DFT results

Within r²SCAN + spin-orbit coupling, positive charge carriers (holes) in beta-potassium silanide is found to have a thermopower S with 1e+18 carriers/cm³ at 900 K of 750 μV/K, a thermopower S with 1e+19 carriers/cm³ at 900 K of 552 μV/K, a thermopower S with 1e+20 carriers/cm³ at 900 K of 353 μV/K and a thermopower S with 1e+21 carriers/cm³ at 900 K of 153 μV/K.
Positive charge carriers (holes) in ZnSe (zinc selenide) (Fm3̄m) was studied in HSE06 + spin-orbit coupling, where its thermopower S with 1e+18 carriers/cm³ at 900 K equals 40 μV/K, its thermopower S with 1e+19 carriers/cm³ at 900 K equals 42 μV/K, its thermopower S with 1e+20 carriers/cm³ at 900 K equals 57 μV/K and its thermopower S with 1e+21 carriers/cm³ at 900 K equals 120 μV/K.
Within HSE06 + spin-orbit coupling, positive charge carriers (holes) in marcasite-type ruthenium diantimonide (Pnnm) is found to have a thermopower S with 1e+18 carriers/cm³ at 900 K of 179 μV/K, a thermopower S with 1e+19 carriers/cm³ at 900 K of 370 μV/K, a thermopower S with 1e+20 carriers/cm³ at 900 K of 308 μV/K and a thermopower S with 1e+21 carriers/cm³ at 900 K of 152 μV/K.
Negative charge carriers (e⁻) in BiIn₂Te₄ (P4/nnc) was studied in r²SCAN + spin-orbit coupling (remark: The undoped crystal's own electrons and holes change the coefficient by 10 μV/K or more up to 10¹⁸ per cm³ at 600 K and up to 10¹⁹ at 900 K, and the second set's often at heavier doping and lower temperature too. Those values, of which some even have their sign reversed, hang on the gap, and on giving electrons and holes the same relaxation time. r2SCAN usually makes a gap too narrow. HSE06 gives these bands a gap of 1.17 eV), where its thermopower S with 1e+18 carriers/cm³ at 900 K equals 307 μV/K, its thermopower S with 1e+19 carriers/cm³ at 900 K equals -438 μV/K, its thermopower S with 1e+20 carriers/cm³ at 900 K equals -346 μV/K and its thermopower S with 1e+21 carriers/cm³ at 900 K equals -150 μV/K.
Negative charge carriers (e⁻) in Bi₃ScSe₆ (P2₁/m) was studied in r²SCAN + spin-orbit coupling (remark: The undoped crystal's own electrons and holes change the coefficient by 10 μV/K or more up to 10¹⁹ per cm³ at 600 K and up to 10¹⁹ at 900 K, and the second set's often at heavier doping and lower temperature too. Those values hang on the gap, and on giving electrons and holes the same relaxation time. r2SCAN usually makes a gap too narrow. HSE06 gives these bands a gap of 0.56 eV), where its thermopower S with 1e+18 carriers/cm³ at 900 K equals -113 μV/K, its thermopower S with 1e+19 carriers/cm³ at 900 K equals -181 μV/K, its thermopower S with 1e+20 carriers/cm³ at 900 K equals -198 μV/K and its thermopower S with 1e+21 carriers/cm³ at 900 K equals -28 μV/K.
Within r²SCAN + spin-orbit coupling, positive charge carriers (holes) in CaMg₂(SO₄)₃ (P6₃/m) (remark: The holes are so heavy that they may hop rather than move in bands, which the calculation assumes) is found to have a thermopower S with 1e+18 carriers/cm³ at 900 K of 913 μV/K, a thermopower S with 1e+19 carriers/cm³ at 900 K of 714 μV/K, a thermopower S with 1e+20 carriers/cm³ at 900 K of 516 μV/K and a thermopower S with 1e+21 carriers/cm³ at 900 K of 318 μV/K.
Within HSE06 + spin-orbit coupling, electrons in Cs2NaBiCl6 (Fm-3m) is found to have a thermopower S with 1e+18 carriers/cm³ at 900 K of -719 μV/K, a thermopower S with 1e+19 carriers/cm³ at 900 K of -521 μV/K, a thermopower S with 1e+20 carriers/cm³ at 900 K of -323 μV/K and a thermopower S with 1e+21 carriers/cm³ at 900 K of -126 μV/K.
Within HSE06 + spin-orbit coupling, electrons in calcium ferrite-type MgAl2O4 (Pnma) is found to have a thermopower S with 1e+18 carriers/cm³ at 900 K of -513 μV/K, a thermopower S with 1e+19 carriers/cm³ at 900 K of -317 μV/K and a thermopower S with 1e+20 carriers/cm³ at 900 K of -139 μV/K.
Negative charge carriers (e⁻) in Cu₂Nb₈O₂₁ (C2/m) was studied in r²SCAN + spin-orbit coupling (remark: The undoped crystal's own electrons and holes change the coefficient by 10 μV/K or more up to 10¹⁹ per cm³ at 900 K, and the second set's often at heavier doping and lower temperature too. Those values hang on the gap, and on giving electrons and holes the same relaxation time. r2SCAN usually makes a gap too narrow. HSE06 gives these bands a gap of 2.09 eV), where its thermopower S with 1e+18 carriers/cm³ at 900 K equals -408 μV/K, its thermopower S with 1e+19 carriers/cm³ at 900 K equals -520 μV/K, its thermopower S with 1e+20 carriers/cm³ at 900 K equals -359 μV/K and its thermopower S with 1e+21 carriers/cm³ at 900 K equals -163 μV/K.
Negative charge carriers (e⁻) in Ag₂TiF₆ (silver hexafluorotitanate) (P3̄1m) was studied in r²SCAN + spin-orbit coupling (remark: The electrons are so heavy that they may hop rather than move in bands, which the calculation assumes), where its thermopower S with 1e+18 carriers/cm³ at 900 K equals -897 μV/K, its thermopower S with 1e+19 carriers/cm³ at 900 K equals -699 μV/K, its thermopower S with 1e+20 carriers/cm³ at 900 K equals -501 μV/K and its thermopower S with 1e+21 carriers/cm³ at 900 K equals -301 μV/K.
Within HSE06 + spin-orbit coupling, positive charge carriers (holes) in CuS₂F (C222₁) is found to have a thermopower S with 1e+18 carriers/cm³ at 900 K of -6 μV/K, a thermopower S with 1e+19 carriers/cm³ at 900 K of -6 μV/K, a thermopower S with 1e+20 carriers/cm³ at 900 K of -4 μV/K and a thermopower S with 1e+21 carriers/cm³ at 900 K of 13 μV/K.
Within HSE06 + spin-orbit coupling, positive charge carriers (holes) in Ba₃Bi₂O₆ (P1̄) (remark: The holes are so heavy that they may hop rather than move in bands, which the calculation assumes) is found to have a thermopower S with 1e+18 carriers/cm³ at 900 K of 738 μV/K, a thermopower S with 1e+19 carriers/cm³ at 900 K of 540 μV/K, a thermopower S with 1e+20 carriers/cm³ at 900 K of 342 μV/K and a thermopower S with 1e+21 carriers/cm³ at 900 K of 146 μV/K.